Computed values

## Ti$_2$SiBiTe$_2$ in P$\bar{4}$m2, #115
HSE06+D3(BJ) results
lowest q = 0 optical phonon frequency ν$_{opt}$ (minus sign if imaginary): 78.04 cm-1

## GaBPAs in R3m, +2.4% biaxial strain in the (0001) plane, other dimensions held
PBEsol results
lowest q = 0 optical phonon frequency ν$_{opt}$ (minus sign if imaginary): 98.73 cm-1

## CaAlNO in Pca2$_1$, #29
SevenNet-l3i5 (machine-learned potential) results
lowest q = 0 optical phonon frequency ν$_{opt}$ (minus sign if imaginary): 95.70 cm-1

## HfSiC2 in P3m1
PET-OMat-S (machine-learned potential) results
lowest q = 0 optical phonon frequency ν$_{opt}$ (minus sign if imaginary): 14.44 cm-1

## Fe$_2$PtAgNi$_4$ in P4/mmm, #123
LDA results
lowest q = 0 optical phonon frequency ν$_{opt}$ (minus sign if imaginary): 123.8 cm-1

## Zn2Si in Fm-3m
PET-OMAD-S (machine-learned potential) results
lowest q = 0 optical phonon frequency ν$_{opt}$ (minus sign if imaginary): 132.8 cm-1

## InB$_2$N$_2$P in P3m1, #156
PET-OMAD-S (machine-learned potential) results
lowest q = 0 optical phonon frequency ν$_{opt}$ (minus sign if imaginary): -38.00 cm-1

## Pd$_2$Cu$_5$ in C2/c, #15
SevenNet-l3i5 (machine-learned potential) results
lowest q = 0 optical phonon frequency ν$_{opt}$ (minus sign if imaginary): 75.96 cm-1

## LiVPtHg in F$\bar{4}$3m, #216
PBEsol results
lowest q = 0 optical phonon frequency ν$_{opt}$ (minus sign if imaginary): 151.3 cm-1

## C$_2$As$_2$F$_{12}$N$_2$Te$_4$ in P2$_1$/c, #14, at 2 GPa
rVV10 results
lowest q = 0 optical phonon frequency ν$_{opt}$ (minus sign if imaginary): 21.89 cm-1

## Rb$_3$RhH$_6$ in Fm$\bar{3}$m, #225
PET-MAD-S 1.6 (machine-learned potential) results
lowest q = 0 optical phonon frequency ν$_{opt}$ (minus sign if imaginary): 87.32 cm-1

## CdO in Fm$\bar{3}$m, #225, +2.25% uniaxial strain along [001]
r2SCAN results
lowest q = 0 optical phonon frequency ν$_{opt}$ (minus sign if imaginary): 206.6 cm-1

## Li$_2$FeGeSe$_4$ in Pmn2$_1$, #31
PET-OMat-S (machine-learned potential) results
lowest q = 0 optical phonon frequency ν$_{opt}$ (minus sign if imaginary): 50.34 cm-1

## Ti2ZrRuN4 in P-6m2
SevenNet-l3i5 (machine-learned potential) results
lowest q = 0 optical phonon frequency ν$_{opt}$ (minus sign if imaginary): -346.3 cm-1

## C$_2$H$_6$N$_{10}$S$_2$ in P$\bar{1}$, #2, at 6 GPa
rVV10 results
lowest q = 0 optical phonon frequency ν$_{opt}$ (minus sign if imaginary): 129.6 cm-1

## CaPb$_2$Te$_3$ in Immm, #71
LDA results
lowest q = 0 optical phonon frequency ν$_{opt}$ (minus sign if imaginary): 40.40 cm-1